Simulation summary

formula & case & theory & remark & result \\
\hline
bare bixbyite-type In2O3(111) & ligand transfer O* + TaF5 → O-TaF4* + F*, which hands F to a top In atom (originally bonded to 5 O), 1.78 nm² surface cell & transition-state theory on RPBE//r2SCAN+rVV10 & not checked against measurements; a higher saddle may lie on the way; the barrier may be largely the molecule's release from another site; the ligand ends on another atom & base-10 logarithm of the forward rate constant in s⁻¹ at 150 °C, with the adsorbed state as the initial state 6.0; base-10 logarithm of the forward rate constant in s⁻¹ at 250 °C, with the adsorbed state as the initial state 7.4; base-10 logarithm of the forward rate constant in s⁻¹ at 350 °C, with the adsorbed state as the initial state 8.4 \\
dried amorphous SiO2, with strained, exposed Si and 1.4 free OH per nm² & reaction O-H* + InMe3 → O-InMe2* + CH4 (first ligand exchange), 1.45 nm² cell & transition-state theory on rev-vdW-DF2//r2SCAN+rVV10 & r2SCAN+rVV10 missed its lab check on barriers; may bind too strongly, as part of the slab is held; one patch of a glass that a learned potential made & log_10 k(100 °C) for barrier crossing by the adsorbed reactant (k in s⁻¹) 7.5; log_10 k(200 °C) for barrier crossing by the adsorbed reactant (k in s⁻¹) 8.5; log_10 k(300 °C) for barrier crossing by the adsorbed reactant (k in s⁻¹) 9.1; log_10 k(400 °C) for barrier crossing by the adsorbed reactant (k in s⁻¹) 9.5 \\
otherwise clean InN(10-10) surface & reaction OH* + H* → O* + H2(g) (elimination from an adsorbed fragment; the group's H leaves with the other site's H) at two bonded surface atoms (In-OH and N-H), 1.61 nm² surface cell & transition-state theory on RPBE//r2SCAN+rVV10 & not checked against measurements; a spin crossing wasn't calculated; the surface rearranged as it relaxed & log k (base 10, s⁻¹) relative to the beginning of the reaction pathway, T = 400 °C -21.0; log k (base 10, s⁻¹) relative to the beginning of the reaction pathway, T = 550 °C -14.7; log k (base 10, s⁻¹) relative to the beginning of the reaction pathway, T = 700 °C -10.3 \\
OH-terminated Si(111) (one OH per top-layer Si) & etch step (*Si)3Si(OH) + HCl(g) → (*Si)3SiCl + H2O(g) (HCl replacing OH), 1.15 nm² surface cell & transition-state theory on HSE06-D3(BJ)//r2SCAN+rVV10 with a CCSD(T) cluster correction & r2SCAN+rVV10 missed its lab check on barriers; a higher saddle may lie on the way; the saddle covers only a later part of the step & log10 of the forward rate constant (s⁻¹) at 25 °C, starting from the adsorbed reactant 1.2; log10 of the forward rate constant (s⁻¹) at 250 °C, starting from the adsorbed reactant 6.2; log10 of the forward rate constant (s⁻¹) at 600 °C, starting from the adsorbed reactant 8.9 \\
(0001) face of beta-Si3N4 carrying 6.0 OH and 6.0 NH groups per square nanometer & etch step (*N)2(*NH)SiF + HF(g) → (*N)2SiF2···*NH2 (HF adding across the Si-N back bond (to *NH), with a neighbouring group of the surface as the proton's relay), 1.50 nm² surface cell & transition-state theory on HSE06-D3(BJ)//r2SCAN+rVV10 & r2SCAN+rVV10 missed its lab check on barriers; the surface is metastable, as it has a lower form & log10 of the forward rate constant (s⁻¹) at 25 °C, starting from the adsorbed reactant -10.6; log10 of the forward rate constant (s⁻¹) at 250 °C, starting from the adsorbed reactant -1.0; log10 of the forward rate constant (s⁻¹) at 600 °C, starting from the adsorbed reactant 4.1 \\
clean (110) surface of InSb & reaction Zn(C2H5)2(g) → ZnC2H5* + C2H5* (dissociative adsorption; ZnC2H5 goes to the Sb atom and C2H5 to the In atom) at two bonded surface atoms (bare In and bare Sb), 1.80 nm² surface cell & transition-state theory on r2SCAN+rVV10 & this method missed its lab check on barriers & base-10 logarithm of the rate constant (s⁻¹) at 300 °C, with the adsorbed state as the initial state 7.9; base-10 logarithm of the rate constant (s⁻¹) at 400 °C, with the adsorbed state as the initial state 8.6; base-10 logarithm of the rate constant (s⁻¹) at 500 °C, with the adsorbed state as the initial state 9.0 \\
hydroxyl-terminated β-Ga2O3(010), 5.8 terminal OH and 5.8 bridging OH per nm² & reaction O-H* + AlMe3 → O-AlMe2* + CH4 (first ligand exchange), 1.37 nm² surface cell & transition-state theory on HSE06-D3(BJ)//r2SCAN+rVV10 & r2SCAN+rVV10 missed its lab check on barriers & base-10 logarithm of the rate constant (s⁻¹) at 100 °C, with the adsorbed state as the initial state 6.7; base-10 logarithm of the rate constant (s⁻¹) at 200 °C, with the adsorbed state as the initial state 8.1; base-10 logarithm of the rate constant (s⁻¹) at 300 °C, with the adsorbed state as the initial state 9.0; base-10 logarithm of the rate constant (s⁻¹) at 400 °C, with the adsorbed state as the initial state 9.6 \\
otherwise clean Si(001)-(2×1) with one subsurface Ge atom directly below the reaction site & reaction SiH2Cl* → SiH2* + Cl* (decomposition of an adsorbed fragment; the group's Cl moves to a surface Si atom that is three or more bonds from its site, and its Si atom bonds to a surface Si atom that is two bonds from its site) at the two atoms of one dimer (Si-SiH2Cl and Si-Cl), 2.36 nm² surface cell & transition-state theory on RPBE//r2SCAN+rVV10 & r2SCAN+rVV10 missed its lab check on barriers; a state with two lone dangling bonds may have a lower, spin-polarized form; the reference surface relaxed to a lower form & log10 of the rate constant in s⁻¹ at 400 °C 6.5; log10 of the rate constant in s⁻¹ at 600 °C 7.7; log10 of the rate constant in s⁻¹ at 800 °C 8.5; log10 of the rate constant in s⁻¹ at 1000 °C 9.0 \\